Computed values

Y2ReIr3 (space group R-3m, No. 166), face: (0 1 2) / DFT (r2SCAN) / (012) surface energy (lowest-energy termination) 1.59 J m-2
SrZr2N3 (space group P-3m1, No. 164), face: (0 1 2) / DFT (r2SCAN) / (012) surface energy (lowest-energy termination) 1.09 J m-2 / work function of the most stable (012) termination 1.63 eV
Y3IrTe2 (space group P-3m1, No. 164), face: (0 1 2), element: Ir / DFT (r2SCAN) / (012) surface energy (lowest-energy termination) 0.65 J m-2 / work function of the most stable (012) termination 3.30 eV / proportion of iridium on the (012) face viewed from above 14 %